Simulation summary

- strontium yttrate (space group Cmcm): r2SCAN meta-GGA volumetric mass density 5.26 g/cc, cohesive energy 6.65 eV/atom; vs measured: SrY2O4 (Pnma): density 5.28 g/cm³ (ceramic, 298 K, bulk density of sintered sample, 98.8% dense)
- Be2C (space group Fm-3m): diffusion Monte Carlo on cohesion (with LDA's fixed nodes, against r2SCAN) cohesive energy correction ΔE_coh from diffusion quantum Monte Carlo -0.32 eV/atom
- 2H-niobium(IV) sulfide: optB86b-vdW magnetic moment 0.0 Bohr magnetons per atom
- Ru1 Si1 U1 (space group Pnma): r2SCAN meta-GGA enthalpy of formation -0.6 eV/atom
- Br3 Rb1 Yb1 (space group P4/mbm): r2SCAN+rVV10 volumetric mass density 4.81 g/cc, energy above the lowest-energy combination of other phases 17 meV atom⁻¹, cohesive energy 3.62 eV/atom
- barium ditelluride (space group I4/mcm): PBEsol, on the structure from r2SCAN+rVV10, of the electrons alone n_PBEsol 2.989, birefringence at the GGA-PBEsol level 0.672
- Bi1 Ca1 Pd1 (space group Pnma): DFT (PBE) mean atomic volume 25 Å³/atom
- Fe7 Mn1 N1 (space group I-4m2): r2SCAN meta-GGA mean atomic volume 11 Å³/atom